First-principles data

Within DFT (LDA), CaCd$_{4}$Se$_{4}$Te (space group Cm) (remark: doubtful: it includes the strain energy of another functional's geometry) is found to have a mixing energy relative to Ca$_{5}$Se$_{4}$Te and Cd$_{5}$Se$_{4}$Te in the I4/m structure of 10.01 meV atom⁻¹.
Ca2Cd3Se4Te (space group Cm) was studied in DFT-PBEsol (remark: doubtful: the cell and its end members may not have kept one structure), where its mixing energy relative to Ca$_{5}$Se$_{4}$Te and Cd$_{5}$Se$_{4}$Te in the I4/m structure equals 14.44 meV atom⁻¹.